{"compound": "wurtzite AlN", "space_group": "P63mc", "system": "O on N's site next to O on N's site, charge +1, spin 1/2, about Cs symmetry, nucleus: Al with 4 N at 1.88 to 1.90 Å, 5.3 Å from the atom with the most spin", "method": "DD-PBE0 on HSE06 geometries", "remark": "this charge is never the stable one; the isotropic part lacks core polarization", "²⁷Al Fermi contact coupling A_iso [MHz]": 41.9, "²⁷Al anisotropic hyperfine constant b (A∥ = a + 2b) [MHz]": 2.07}